| compound | space group | case | theory | remark | ionization potential (IP) [eV] | observed |
|---|---|---|---|---|---|---|
| Cd1 Mg1 Te3 Zn1 | Imm2, orthorhombic | (010) facet, 8.9 Å thick film | HISS | - | 6.22 | - |
| Al2PAs | Pca21 | (100) surface, 6.8 Å film | mTASK | - | 6.01 | - |
| ordered GeS₀.₂₅Se₀.₅Te₀.₂₅ | Pm, monoclinic | isolated sheet, layer count 1 | r2SCAN+rVV10 | - | 4.77 | - |
| Cd1 Mg1 Se3 Zn1 | Imm2, orthorhombic | (010) facet, 8.3 Å thick film | SCAN+rVV10 | - | 6.11 | - |
| Ag2 Ca1 F8 Ge1 | Cmmm, orthorhombic | (010) facet, 3.8 Å thick film | r²SCAN | - | 6.61 | - |
| wurtzite magnesium sulfide | - | (11-20) facet, 10.1 Å thick film | PBEsol | - | 6.47 | - |
| altaite (lead telluride) | - | (110) facet, 9.1 Å thick film | PBEsol | - | 4.75 | PbTe (Fm-3m): ionisation energy = 5 eV (photoemission threshold) |
| MgCd2STe2 | Imm2 | (010) surface, 13.2 Å film | PBEsol | - | 5.52 | - |
| Au1 Ba2 P1 | - | (110)-oriented film, around 8 Å in thickness, indices relative to the ordered structure's axes, outermost P exchanged for As | r²SCAN | - | 3.03 | - |
| Sn4GeTe5 | I4 | (100) surface, 4.9 Å film | HSE12 | doubtful: the k-mesh, or the interpolation on it, may be too coarse | 4.66 | - |
| Cs2 F6 Pb1 | P-3m1, trigonal | (11-20) facet, 12.8 Å thick film | HSEsol | - | 9.45 | - |
| In1 S1 Sb1 Se2 | - | neutral Se-on-In antisite defect in a sheet, 35-atom supercell | SCAN+rVV10 | doubtful | 5.19 | - |